Computed values

| formula | space group | theory | bulk modulus B_0 [GPa] |
|---|---|---|---|
| GaIn2Y2N5 | R-3m | PBEsol | 178 |